DFT results

At the rev-vdW-DF2 level, a 2D slab of Ga2MnS4 (#160) (2L) shows a net spin moment of 0.61 μB/atom.

At the r²SCAN+rVV10 level, Cr2MnAg2S6 (#12) shows a net spin moment of 0.82 μB/atom.

According to GGA-PBEsol, CsUHfTe5 (Pmma) has a net spin moment of 0.23 μB/atom.

At the r2SCAN meta-GGA level, a (100)-oriented PbFCl-type NdSF surface (3.9 Å thick film) shows a net spin moment of 1.00 μB/atom.

According to r2SCAN meta-GGA, the (010) surface of FePd2Ni6 (C2/m) (3.6 Å film) has a net spin moment of 0.95 μB/atom.

At the r2SCAN meta-GGA level, EuIn2Ir4Ge4 (I-42m) shows a net spin moment of 0.63 μB/atom.

According to LDA (VWN), Co4Cr3Mn5Ge4 (#215) (remark: doubtful) has a net spin moment of 0.57 μB/atom.

According to HSE06 hybrid DFT, a (100)-oriented Al5GaMn4 surface (#12) (11.8 Å thick film) has a net spin moment of 1.43 μB/atom.